cubic V3Se (space group Pm-3n), same cell size and shape as Nb3Se; hybrid DFT (HSE06); lowest ω_opt(Γ) (< 0 if imaginary): -245.2 cm-1
trigonal Sc2InGa3N6 (space group P-3m1); DFT (PBEsol); calculated band gap: 1.38 eV
rhombohedral InBiO3 (space group R-3); DFT (r2SCAN); mass density: 8.617 g/cm³; average nearest-neighbor distance: 2.188 Å; unit-cell edge length a: 5.831 Å; c lattice constant: 14.60 Å; In-site bond length averaged over the 6 nearest neighbours: 2.208 Å
Ta2VN3 (space group P63/mmc); hybrid DFT (HSE06); calculated band gap: 0.00 eV
monoclinic NaHClBr (space group Cm), (100) biaxial strain, ε = +0.75%; DFT (PBEsol) (remark: doubtful: two programs disagree under PBEsol; without LO-TO splitting); highest Γ-point phonon frequency: 1193 cm-1
trigonal Ga4In2PSb5 (space group P3m1), (11-20) biaxial strain, ε = +2.4%; BEEF-vdW; V/N: 32.3 A^3/atom
orthorhombic TaW4Mo (space group Cmm2); hybrid DFT (HSE06) (remark: doubtful: it includes the strain energy of another functional's geometry); ΔH_f: -0.04 eV/atom
WMoO6 (space group R3m), -1% uniaxial strain along [0001]; DFT (PBEsol); V/N: 13.9 A^3/atom
Sr4PtPd (space group C2/m); DFT (r2SCAN); density of states within about 0.2 eV of the Fermi energy: 0.335 states/eV per atom; G_H: 7.74 GPa; isotropic Young's modulus in the Voigt–Reuss–Hill (VRH) scheme: 20.41 GPa; Poisson's ratio (Hill): 0.318; longitudinal sound speed in the polycrystalline material: 2.521 km/s; polycrystalline transverse sound velocity: 1.302 km/s
rhombohedral ordered Ga0.75Al0.25P0.25As0.75 (space group R3m), at 6 GPa; hybrid DFT (HSE06); lowest ω_opt(Γ) (< 0 if imaginary): 51.63 cm-1
As2SnSe5 (space group P1); rVV10; bulk modulus B: 15 GPa
La3FeSb (space group P4mm); optB88-vdW; density of states within about 0.2 eV of the Fermi energy: 0.842 states/eV per atom
orthorhombic Sm2ZnAl (space group Cmmm); DFT (LDA); density of states within about 0.4 eV of the Fermi energy: 4.366 states/eV per atom; near-E_F spin polarization: 85.29 %; maximum spin magnetic moment on a single atom: 5.640 μB
LuCoIrGe2 (space group I-4m2), +0.75% biaxial strain in the (001) plane; hybrid DFT (HSE06); density of states within about 0.2 eV of the Fermi energy: 0.223 states/eV per atom; E_strain: 1.565 meV per atom; half-trace of the in-plane stress tensor (compression negative): 2.059 GPa
orthorhombic ordered Ba1.5Ca0.5BeN2 (space group Amm2); PET-OMAD-S (machine-learned potential); V/N: 18.8 A^3/atom
orthorhombic Ca2ZnO3 (space group Immm); hybrid DFT (HSE06); ΔH_f: -2.34 eV/atom